At the DFT (PBEsol) level, copper difluoride [P4$_{2}$/mnm, tetragonal] (+1.2% biaxial strain parallel to (001)) shows a (001) out-of-plane strain of -1.259 %.